First-principles data

| Crystal | Symmetry | Functional | Remark | Result |
|---|---|---|---|---|
| Na3CaTi4Si8O24 | #3 | DFT (r2SCAN) | - | site magnetic moment (max.) 1.02 Bohr magnetons; spontaneous magnetization 0.00 T; E(lowest non-FM order) − E(FM) -5 meV per magnetic atom |
| Co5Ir4 | #63 | DFT (r2SCAN) | - | site magnetic moment (max.) 2.03 Bohr magnetons; spontaneous magnetization 0.00 T; magnitude of the spin polarisation of the Fermi-level density of states 0.00 %; E(lowest non-FM order) − E(FM) -19 meV per magnetic atom |
| Gd2O2(SeO4) | C2/c | DFT (r2SCAN) | - | site magnetic moment (max.) 6.86 Bohr magnetons; spontaneous magnetization 0.00 T; E(lowest non-FM order) − E(FM) -4 meV per magnetic atom |
| Cu2RuO5 | #107 | r2SCAN+U+rVV10 | - | site magnetic moment (max.) 0.64 Bohr magnetons; spontaneous magnetization 0.00 T; E(lowest non-FM order) − E(FM) -165 meV per magnetic atom |
| Zr3AgHg2 | #65 | DFT (r2SCAN) | - | site magnetic moment (max.) 0.48 Bohr magnetons; spontaneous magnetization 0.00 T; magnitude of the spin polarisation of the Fermi-level density of states 0.00 %; E(lowest non-FM order) − E(FM) -9 meV per magnetic atom |
| BaPt63 | #225 | DFT (r2SCAN) | the magnetic order is undecided | site magnetic moment (max.) 0.27 Bohr magnetons; spontaneous magnetization 0.18 T; magnitude of the spin polarisation of the Fermi-level density of states 19 %; E(lowest non-FM order) − E(FM) 1 meV per magnetic atom |
| KBa2Mg2Mn3As5 | #129 | r2SCAN+rVV10 | - | site magnetic moment (max.) 3.98 Bohr magnetons; spontaneous magnetization 0.00 T; E(lowest non-FM order) − E(FM) -411 meV per magnetic atom |
| Sr7Ag24CuF48 | #6 | DFT (r2SCAN) | the magnetic order is undecided | site magnetic moment (max.) 0.71 Bohr magnetons; spontaneous magnetization 0.03 T; magnitude of the spin polarisation of the Fermi-level density of states 20 % |
| pyrochlore gadolinium ruthenate | - | DFT (r2SCAN) | the magnetic order is undecided | site magnetic moment (max.) 6.83 Bohr magnetons; spontaneous magnetization 0.00 T |
| GdZr7O15F | #1 | DFT (r2SCAN) | the magnetic order is undecided | site magnetic moment (max.) 6.84 Bohr magnetons; spontaneous magnetization 0.28 T; E(lowest non-FM order) − E(FM) 0.0 meV per magnetic atom |
| V5TcNi2 | #115 | DFT (r2SCAN) | - | site magnetic moment (max.) 0.48 Bohr magnetons; spontaneous magnetization 0.24 T; magnitude of the spin polarisation of the Fermi-level density of states 36 %; E(lowest non-FM order) − E(FM) 9 meV per magnetic atom |
| NaScBi | #139 | r2SCAN+rVV10 | - | site magnetic moment (max.) 0.54 Bohr magnetons; spontaneous magnetization 0.12 T; magnitude of the spin polarisation of the Fermi-level density of states 60 %; E(lowest non-FM order) − E(FM) 24 meV per magnetic atom |